First-principles data

Compound	System	Theory	Remark	Result
Si(100)-(2×1), with one H on each dimer atom	band of the bend of SiH bonded to three Si (the lower in wavenumber of 2 such; 7 modes per cell) at the reacting site after the step Si-H* + Ir(acac)3 → Si-Ir(acac)2* + Hacac, 1.2 nm² cell	rev-vdW-DF2	not checked against measurements; the product may have lower forms	surface-normal component of the infrared intensity per cell 0.7 km/mol
CdTe (F-43m) with I on 6.25% of the Te sites (9.0×10²⁰ cm⁻³)	periodic array of neutral dopants, at the undoped r2SCAN+rVV10 lattice, no spin-orbit coupling	r2SCAN	not checked against measurements	rigid-band EF − E_CBM of the pure host at equal electron concentration 1.141 eV; rigid-band density of states at the Fermi level of the undoped host at the same electron concentration 5.1e+21 per eV per cm³
(10-10)-oriented β-Si3N4 covered by NH2 and NH species at respective areal densities of 4.5 and 4.5 per nm²	etch step (*N)3Si(OH) + H2O(g) → (*N)2Si(OH)2 + *NH (H2O breaking the Si-N back bond, with a neighbouring group of the surface as the proton's relay), 1.32 nm² surface cell	HSE06-D3(BJ)//r2SCAN+rVV10	-	computed thin-slab energy gap before the reaction step, taking surface states into account 4.81 eV; slab HOMO energy vs. vacuum before the reaction step -5.63 eV; E_LUMO − E_vac of the slab before reaction -0.81 eV; computed HOMO–LUMO gap of the thin slab with the reaction products adsorbed, including surface states 4.90 eV
monoclinic ZrO2 (P21/c) with compensating vacancies on 3.12% of the O sites and 12.5 cat.% Al successively filling adjacent cation planes perpendicular to the b axis of the polar phase	Zr28Al4O62 supercell, cell shape and volume relaxed to zero stress	r2SCAN	not checked against measurements; the polar phase is strongly distorted; the monoclinic phase is strongly distorted	ΔE relative to the polar Pca2_1 phase -48.7 meV per formula unit